First-principles data

two-atom system of uncharged Al and Au in free space, lowest electronic state found, positive if the Au end is positive / scalar-relativistic r2SCAN / electric dipole moment μ(r = 1.2 Å): -0.53 D / electric dipole moment μ(r = 1.3 Å): -0.82 D / electric dipole moment μ(r = 1.4 Å): -0.39 D / electric dipole moment μ(r = 1.5 Å): -0.14 D / electric dipole moment μ(r = 1.6 Å): 0.00 D / electric dipole moment μ(r = 1.8 Å): 0.02 D
gaseous B(OH) / PBE0-D3(BJ) / molecular dipole: 3.05 D / HOMO energy, E<sub>HOMO</sub>: -7.08 eV / calculated HOMO-LUMO separation: 6.23 eV / E<sub>ZPVE</sub>: 35.2 kJ mol⁻¹ / standard molar entropy S°_m(298 K): 219 J/(mol K) / calculated harmonic wavenumber of the strongest IR absorption band: 3862 cm⁻¹